We ran r2SCAN ΔSCF on r2SCAN+rVV10 geometries on an O atom (in CO2; bonded to C, and to Si of the surface) of reacted CO2 (inserted into a surface Si-Si bond) on Si(100)-(2×1):H,NH2 with one of each on every dimer and all NH2 along the same edge of the row (coverage 0.85 × 10¹⁴ cm⁻²) (remark: other products may be lower) and found that its core-level O 1s binding energy (from the vacuum level of the adsorbate-free surface, calibrated to one measured line) is 536.26 eV.
We ran r²SCAN on a Ga atom (neighbours O at 1.80, 1.81 and 1.86 Å; nearest metal Ga at 2.62 Å; 1.92 Å from the defect) with the most spin in its sphere at an O vacancy holding one H (charge 0; as H on metal; the missing O was bonded to 2 Ga and 1 Zn; nearest metals Ga at 1.6 Å, Ga at 1.9 Å, Zn at 2.3 Å, Ga at 3.0 Å and Ga at 3.3 Å) in amorphous Ga-Zn oxide (Ga:Zn = 5:1) (remark: not checked against measurements; a learned potential made the glass; this method's Ga and In couplings were 30 to 70% too small in two measured radicals; the isotropic part lacks core polarization; this form is never the stable one in HSE06) and found that its isotropic ⁶⁹Ga hyperfine coupling is 1397 MHz, its principal ⁶⁹Ga hyperfine value (smallest in size) is 1328 MHz, its principal ⁶⁹Ga hyperfine value (middle in size) is 1331 MHz and its principal ⁶⁹Ga hyperfine value (largest in size) is 1530 MHz.
When the band of the C-O stretch of CO bonded to Ni (one mode per cell) at the reacting site after the step Ni(CO)4 → Ni(CO)3* + CO* on clean Rh(111) (simulation cell of 1.0 nm²) is calculated with GGA-PBEsol (remark: the product may have lower forms), the mean length of the stretching bonds is 1.146 Å.
When loss of CH3 from adsorbed Al(CH3)2Cl, giving Al(CH3)Cl* and CH3*, on Al-terminated RuAl(100) already carrying 6.5 CH3 per nm² (A = 1.07 nm²) is calculated with harmonic transition-state theory on r2SCAN+rVV10//rev-vdW-DF2 (remark: the same calculation in rev-vdW-DF2 missed its lab check on clean surfaces' barriers; the saddle has no imaginary mode on a rigid slab; the layer rearranges into a higher form than its reference, and a lower one may exist; may be too fast, as any rise to the separated fragments isn't counted), the log10 of the reaction probability per collision from the gas (300 °C, if the layer doesn't block it) is -12.9.
When randomly placed As atoms on Ir sites in Ir (Fm-3m) (12.0 per 100 lattice sites, atoms at rest, averaged over directions) is calculated with r2SCAN + Kubo-Greenwood on PBEsol geometries (remark: spin-orbit coupling, which is left out, would probably raise it), the residual resistivity is 54.3 μΩ cm and the residual resistivity per defect concentration is 4.5 μΩ cm per % of sites.
We ran HSE06 on r2SCAN geometries on a Zn atom (bonded to 4 O; 3.85 Å from the defect) at an O vacancy holding one H (charge +1; as H on metal; the missing O was bonded to 2 In and 2 Zn; nearest metals Zn at 2.0 Å, Zn at 2.0 Å, In at 2.2 Å, In at 2.9 Å and Zn at 3.2 Å) in amorphous In-Zn oxide (In:Zn = 1:5) (remark: such values missed their lab check; a learned potential made the glass) and found that its quadrupole coupling C_Q of ⁶⁷Zn is 16.0 MHz.
We ran RPBE on the twin boundary on (60-61) in WC-type TaN (remark: not checked against measurements; a lower structure may exist) and found that its work of separation is 3.04 J/m².
We ran r2SCAN with HSE06 band edges + a polaron self-interaction correction on Ca replacing Si in silicon carbodiimide nitride (Si2CN4) (Aea2) (remark: the host's gap may be too narrow) and found that its transition level above valence band (-1/-2) is 2.32 eV and its transition level below conduction band (-1/-2) is 3.45 eV.
When the recoil ejection of SiO from the surface of H-terminated Si0.5Ge0.5(100)-(2×1), one H per dimer atom, with added O at 13.1 nm⁻² (single trajectory, E_recoil = 22.4 eV, whole-group kick of SiO (shared ligands counted) outward along the normal, 3 Si-O + 1 O-Si anchoring bonds, Si depth 4.83 Å below the highest atom, 1.22 nm² cell at 0 K) is calculated with r2SCAN molecular dynamics, the largest displacement in the slab (as the SiO comes clear) is 5.26 Å.
When Cu replacing Al in rhombohedral LAO (μ_tot(q = +1) = 1 μB, μ_tot(q = 0) = 2 μB) is calculated with HSE (remark: such values missed their lab check), the effective phonon energy (charge +1, along the +1/0 configuration coordinate) is 33 meV, the relaxation energy (charge 0, from the geometry of charge +1) is 0.91 eV, the Huang Rhys factor (charge 0, from the geometry of charge +1) is 19, the effective phonon energy (charge 0, along the +1/0 configuration coordinate) is 38 meV and the emission width at 0 K (electron capture at charge +1) is 0.53 eV.
When a Sn–N defect pair (Sn_Ga–N_As) in zinc-blende gallium arsenide (F-43m) (charge 0, spin 1/2, about C3v symmetry, nucleus: Sn with 1 N at 2.37 Å and 3 As at 2.67 to 2.68 Å, part of the defect, 2.37 Å from the atom with the most spin) is calculated with PBEsol on HSE06 geometries (remark: a mean over unlike nuclei or directions), the net spin on the atom (in its Voronoi cell) is 0.164 electrons.
When randomly distributed Mg_Al substitutional defects in nickel monoaluminide (NiAl) (Pm-3m) (concentration 24% on the aluminum sublattice, 11.8 per 100 sites overall) is calculated with LDA on PBEsol geometries, the density of states at the Fermi level is 0.46 states/(eV atom).
When a Ta–Sr defect pair (Ta_Zr–Sr_Zr) in baddeleyite (zirconium dioxide) (charge -2, spin 1/2, about C1 symmetry, nucleus: O with 1 Ta at 2.04 Å and 2 Zr at 2.09 to 2.15 Å, 2.04 Å from the atom with the most spin) is calculated with DD-PBE0 on HSE06 geometries, the isotropic ¹⁷O hyperfine coupling a is 3.66 MHz, the axial ¹⁷O hyperfine coupling b (A∥ = a + 2b) is -2.81 MHz, the quadrupole coupling eQVzz/h of ¹⁷O is -1.73 MHz and the net spin on the atom (in its Voronoi cell) is 0.034 electrons.
When a surface Al atom (bonded to F and 3 N; 1.7 Å below the adsorbate-free surface's top heavy atom) beside intact adsorbed HNMe2 on partially F-terminated AlN(0001) (three F to every four top Al atoms) (coverage 1.00 × 10¹⁴ cm⁻²) is calculated with PBEsol ΔSCF on r2SCAN+rVV10 geometries (remark: its lab check passed, but had no case like this; the slab has an unscreened polarization field; the slab's own field lowers the top's lines by roughly 0.55 eV against the substrate's; its calibration, in a metal, may not carry over; a bond of the surface opens), the core-level Al 2p3/2 binding energy (from the vacuum level of the adsorbate-free surface, calibrated to one measured line) is 79.60 eV.
When an In atom (with a share of the trapped electrons; neighbours O at 2.18, 2.19, 2.28, 2.31 and 2.52 Å; nearest metal In at 2.91 Å; 1.89 Å from the defect) at an O vacancy with one H 2.5 Å away (charge -1; as H on metal; the missing O was bonded to 2 In, 1 Ga and 1 Zn; the metals nearest to the vacant site are In at 1.8 Å, In at 1.9 Å, In at 2.7 Å, In at 3.3 Å and Ga at 3.6 Å) in amorphous In-Ga-Zn-O (In:Ga:Zn = 5:1:3) is calculated with LAK ΔSCF on r2SCAN geometries (remark: not checked against measurements; a learned potential made the glass; it may ionize in a larger cell; metals trap two of the electrons, and in HSE06 such forms are almost never as stable as charge +1; without the cell's charged background, about 0.2 eV higher per unit of positive charge), the core-level In 3d binding-energy shift (relative to its element's mean in the defect-free film) is -0.39 eV.
We ran ωB97M-V/SMD//B3LYP-D4 with no outer waters and a literature proton hydration energy on the aqueous half-reaction [WO2Cl2(OH)2]²⁻ + e⁻ ⇌ [WO3Cl2]³⁻ + H2O (remark: this method missed its lab check; the method's mean absolute error on like measurements is 0.49 V) and found that its standard reduction potential vs SHE is -2.25 V.
We ran HSE on As at the Ga site near the GaAs(110) interface with HfO2 on top (4.9 Å into GaAs from interface 2, lower (110) face of GaAs against HfO2, site bonded to 4 As) (remark: one site in one model; one charge is only metastable; this method missed its lab check) and found that its transition level above valence band of GaAs (0/-1) is 1.57 eV, its transition level below conduction band of GaAs (0/-1) is -0.32 eV, its transition level above valence band of amorphous HfO2 (0/-1) is 4.74 eV and its transition level below conduction band of amorphous HfO2 (0/-1) is 0.82 eV.
We ran ωB97M-V//r2SCAN+rVV10 on the etch step HBr(g) → Br (on 1 In) + H (on 1 O) (HBr splitting its H-Br bond, starting over In and O) on F-terminated bixbyite In2O3(111) (10.1 F nm⁻²) (cell area 1.78 nm²) (remark: not checked against measurements; the surface has many forms, and lower ones may exist) and found that its reaction energy (from the separated reactants to the product) is -1.03 eV.
When the first intermediate in the aqueous cleavage of the B-O bond of B(OH)2-OSi(OH)3 (a cluster model of borosilicate glass) by acid hydrolysis with H3O⁺ (6 further explicit waters, etchant at 1 mol/L, associative path; at this point: adduct) is calculated with B3LYP-D4/C-PCM, the B-O distance (bond to the leaving group) is 1.433 Å.
When gaseous TaF4(NiPr2) (name: (diisopropylamido)tetrafluorotantalum) is calculated with G0W0@ωB97X-D3(BJ)//ωB97X-D3(BJ) (remark: not checked against measurements), the binding energy of occupied level 13 (counted from the highest, with levels of like energy grouped) is 15.5 eV, the binding energy of occupied level 14 (counted from the highest, with levels of like energy grouped) is 15.5 eV, the binding energy of occupied level 15 (counted from the highest, with levels of like energy grouped) is 15.7 eV, the binding energy of occupied level 16 (counted from the highest, with levels of like energy grouped) is 15.9 eV, the binding energy of occupied level 17 (counted from the highest, with levels of like energy grouped) is 16.4 eV and the binding energy of occupied level 18 (counted from the highest, with levels of like energy grouped) is 16.5 eV.
We ran r²SCAN on an O atom (bonded to 2 In and 1 Ga; 1.58 Å from the defect) at interstitial H (charge -1; as a hydroxyl; nearest metals Ga at 2.5 Å, Ga at 2.5 Å, In at 2.6 Å, In at 2.7 Å and In at 2.8 Å) in amorphous In-Ga-Zn-O (In:Ga:Zn = 4:1:1) (remark: such values missed their lab check; a learned potential made the glass; the structure isn't a minimum in HSE06; metals trap two of the electrons, and in HSE06 such forms are almost never as stable as charge +1) and found that its quadrupole coupling C_Q of ¹⁷O is -3.98 MHz and its field-gradient asymmetry η is 0.69.
We ran r2SCAN+rVV10 on the reaction N-H* + Si2H6 → N-SiH2(SiH3)* + H2 (first ligand exchange) on β-Si3N4(0001) with 6.0 NH2 and 6.0 NH per nm² (1.50 nm² cell) (remark: not checked against measurements) and found that its adsorption energy before reaction (negative if bound) is -0.35 eV, its reaction energy (from the separated reactants to the separated products) is -0.63 eV, its reaction energy (from the separated reactants to the adsorbed products, before desorption) is -0.68 eV and its desorption energy of the gaseous product is 0.05 eV.
When the reaction GaCH3(g) + H* → GaH(CH3)* (insertion in a surface bond) at a surface Sn atom next to Ge on H-covered Ge(001)-2×1 (2.56 nm² cell) is calculated with r2SCAN+rVV10 (remark: not checked against measurements), the activation barrier (from the adsorbed state) is 0.24 eV, the transition-state energy (relative to the separated reactants) is -0.27 eV and the reverse barrier is 1.40 eV.
When an O–Ge defect pair (O_i–Ge_Al) in corundum (aluminum oxide) (charge 0, spin 1/2, about C1 symmetry, nucleus: Al with 6 O at 1.82 to 2.13 Å, 1.85 Å from the atom with the most spin) is calculated with DD-PBE0 on HSE06 geometries (remark: this charge is never the stable one), the quadrupole coupling eQVzz/h of ²⁷Al is -9.07 MHz and the net spin on the atom (in its Voronoi cell) is -0.005 electrons.